Simulation summary

hybrid DFT (HSE06) predicts that H_i near the m-ZrO2(001)/a-SiO2 interface (0.4 Å into the amorphous SiO2 from interface 1, bonded to 1 O at charge +1, bonded to 2 Zr at charge -1) (remark: one site in one model; shallow levels aren't counted; its depth differs with its charge) has a favoured charge state with the Fermi level at the valence band edge of monoclinic ZrO2 of 1 e and a lowest-energy charge state with E_F at the CBM of monoclinic ZrO2 of -1 e. DFT (r2SCAN) gives substitutional Ag on the Co site at the coincidence-site interface of Si-terminated CoSi2(111) and β-Si3N4(0001) (most stable site, one solute atom per 0.49 nm², matched at 4:1 surface cells, rotated by 0°, Si3N4 strained by -1.2% and -1.2%) (remark: an idealized interface, with no sites tried inside the Si3N4) a distance from the Ag solute to the nearest Si atom of 2.49 Å, a distance from the Ag solute to the nearest N atom of 3.32 Å, a distance from the Ag solute to the nearest Co atom of 3.43 Å, a net Bader charge of the Ag solute of -0.52 e and a Voronoi volume V_V of solute Ag of 15.7 Å^3. binary-encounter-Bethe (BEB) theory on Hartree-Fock orbitals with an ωB97M-V threshold predicts that gaseous Si(NH2)(OMe)3 (name: aminotrimethoxysilane) (remark: this method missed its lab check) has a maximum total electron-impact ionization cross section of 17.4 Å². rev-vdW-DF2 gives AlH(CH3)2 adsorbed on the CH3CH(CH3)O-precovered Al-terminated Al3Ti(110) surface (3.6 CH3CH(CH3)O/nm²) (1.4 nm² cell) (remark: the layer rearranges into a higher form than its reference, and a lower one may exist; an adsorbed state may be short-lived) a Bader net charge Q_ads of 0.00 e, a work function shift upon adsorption of 0.45 eV and a highest adsorbate normal-mode frequency (harmonic approximation) of 3016 cm⁻¹. hybrid DFT (HSE06) gives Re on Al's site in α-Al2O3 (R-3c) (net spin 3 μB at charge +1 and 2 μB at charge 0) (remark: such barriers missed their lab check, and real ones can be far lower) an electron capture barrier from Marcus theory (initial charge state +1) of 1.22 eV. r2SCAN ΔSCF on r2SCAN+rVV10 geometries gives a surface Zn atom (bonded to 2 O, and to 2 F of the adsorbate; 0.1 Å below the adsorbate-free surface's top heavy atom) beside reacted MoF6 (split into F5MoO (with O from the slab, on Zn) and F (on Zn)) on bare wurtzite ZnO(10-10) (coverage 0.75 per nm²) (remark: its lab check passed, but had no case like this; its calibration, in a metal, may not carry over; other products may be lower) a BE(Zn 2p3/2) relative to E_vac of the surface prior to adsorption (single-line experimental calibration) of 1027.05 eV. LAK on r2SCAN geometries gives CdTe (F-43m) with P on 6.25% of the Te sites (9.0×10²⁰ cm⁻³) (periodic array of neutral dopants, at the undoped r2SCAN+rVV10 lattice, no spin-orbit coupling) (remark: not checked against measurements) a depth of the Fermi level below the VBM (pristine host, same hole density, compensating jellium) of 0.195 eV. DD-RSH-CAM predicts that interstitial Au in In3AlAs4 (P-43m) (an ordered alloy) has a nearest-neighbour Au–As distance, charge state +1 of 2.57 Å.